Computed values

H-saturated Ge(111) (one H bonded to each top Ge atom) after 3.2 HCl per nm² have been adsorbed (lateral cell area of 1.25 nm²) was studied in r²SCAN+rVV10 (remark: a rebuilt layer, which a real surface needn't reach; from a provisional projection), where its average H–Ge ICOHP of added H bonded to 1 Ge equals -6.09 eV and its ⟨ICOBI⟩(H–Ge), added H, CN_Ge = 1 equals 0.93.